{"compound": "GaAs (gallium monoarsenide)", "system": "Sb incorporated on the Ga sublattice, with 6.25% antimony", "method": "PBE0", "computed gap between filled and empty levels [eV]": 0.701}
{"compound": "Nb₄ZnSnC₂", "space_group": "P6̄m2, #187", "system": "neutral Zn-on-Sn antisite defect, 32-atom simulation cell, with respect to the elemental phases", "method": "GGA-PBEsol", "remark": "doubtful", "formation energy [eV]": -0.16}
{"compound": "La2PdCu3Sn4", "space_group": "C222", "method": "HSE", "density of states within about 0.4 eV of the Fermi level [states/eV per atom]": 0.359}
{"compound": "BaPdGe₂", "space_group": "R3̄m, #166", "system": "neutral Pd vacancy, 52-atom simulation cell, with respect to the elemental phases", "method": "r2SCAN+SOC", "remark": "doubtful: it includes the strain energy of another functional's geometry", "formation energy [eV]": 1.85}
{"compound": "ScFe₄As₂(100) slab", "space_group": "P4₂/mnm, #136", "system": "10.4-Å-thick slab", "method": "r²SCAN", "density of states within about 0.2 eV of the Fermi level [states/eV per atom]": 0.671, "spin polarisation near the Fermi level [%]": -20.60, "largest spin moment on one atom [μB]": 2.839}
{"compound": "Al₃As₂Sb", "space_group": "Pm, #6", "system": "neutral H in an interstitial position, 48-atom simulation cell, with respect to the elemental phases", "method": "MS-PBEl", "remark": "doubtful: it includes the strain energy of another functional's geometry", "formation energy [eV]": 1.63}
{"compound": "FeRh₂S₄", "space_group": "I4₁/amd, #141", "system": "Ni incorporated on the Fe sublattice, sublattice concentration 1/4", "method": "LDA", "density of states within about 0.4 eV of the Fermi level [states/eV per atom]": 0.531}
{"compound": "Li₂ReO₃", "space_group": "R3̄c, #167", "system": "vanadium incorporated on the Re sublattice, sublattice concentration 1/8", "method": "GGA-PBEsol", "remark": "doubtful", "density of states within about 0.4 eV of the Fermi level [states/eV per atom]": 0.248, "spin polarisation near the Fermi level [%]": 21.64, "net spin moment of the cell [μB]": 3.873, "largest spin moment on one atom [μB]": 1.324}
{"compound": "TbIr₂B₂(100) slab", "space_group": "Fddd, #70", "system": "4.4-Å-thick slab", "method": "GGA-PBEsol", "magnetic moment [μB per atom]": 1.20}
{"compound": "Mg₂Cd₄Se₅Te", "space_group": "P1, #1", "method": "HSE", "computed widest gap near the Fermi level [eV]": 1.836, "computed gap between filled and empty levels [eV]": 1.836}
{"compound": "Rb₄SSe", "space_group": "P4/mmm, #123", "system": "neutral S-on-Se antisite defect, 48-atom simulation cell, with respect to the elemental phases", "method": "SOGGA11", "remark": "doubtful: it includes the strain energy of another functional's geometry", "formation energy [eV]": 0.20}
{"compound": "RuSn₂", "space_group": "I4/mcm, #140", "system": "Os incorporated on the Ru sublattice, with 25% osmium", "method": "GGA-PBEsol", "density of states within about 0.4 eV of the Fermi level [states/eV per atom]": 0.656}
{"compound": "4Hb-TaSe2", "space_group": "P63/mmc", "method": "r2SCAN+rVV10", "density of states within about 0.4 eV of the Fermi level [states/eV per atom]": 0.527}
{"compound": "Mg5Ga2", "space_group": "C2/c", "system": "Cd substituting for Ga, 1 in 8", "method": "r²SCAN", "density of states within about 0.4 eV of the Fermi level [states/eV per atom]": 0.315}
{"compound": "SrSi₂ (strontium disilicide)", "space_group": "R3̄m, #166", "system": "Eu incorporated on the Sr sublattice, sublattice concentration 1/8", "method": "GGA-PBEsol", "substitution energy [eV]": -0.32}
{"compound": "Y₄CuIn", "space_group": "P2₁/m, #11", "method": "r²SCAN", "formation energy [eV per atom]": -0.31}
{"compound": "Nb₅Ru(110) slab", "space_group": "P4/mmm, #123", "system": "6.8-Å-thick slab", "method": "HSE", "computed band gap [eV]": 0.00}
{"compound": "Ag₂GaBO₄", "space_group": "I4̄, #82", "method": "BLYP", "formation energy [eV per atom]": -1.33}
{"compound": "NiAl₅", "space_group": "I4/mcm, #140", "system": "Si incorporated on the Al sublattice (10-fold site), sublattice concentration 1/40", "method": "r2SCAN+SOC", "substitution energy [eV]": 0.51}
{"compound": "Sr4PtAg", "space_group": "P4/mmm", "system": "neutral Pt interstitial, 24-atom cell", "method": "SG4", "density of states within about 0.4 eV of the Fermi level [states/eV per atom]": 0.574}
{"compound": "AcHO₂(010) slab", "space_group": "P2₁/m, #11", "system": "12.2-Å-thick slab", "method": "GGA-PBEsol", "ionization energy [eV]": 3.90}
{"compound": "LaRuSi₂(010) slab", "space_group": "P2₁/m, #11", "system": "10.2-Å-thick slab", "method": "GGA-PBEsol", "surface energy [J/m²]": 1.59}
{"compound": "fluorite plutonia", "system": "P incorporated on the O sublattice, with 3.12% phosphorus", "method": "PBEsol+U", "remark": "doubtful", "density of states within about 0.4 eV of the Fermi level [states/eV per atom]": 0.121, "spin polarisation near the Fermi level [%]": 50.14}
{"compound": "Pb₂CuO₃", "space_group": "Immm, #71", "method": "AM05", "density of states within about 0.4 eV of the Fermi level [states/eV per atom]": 0.170}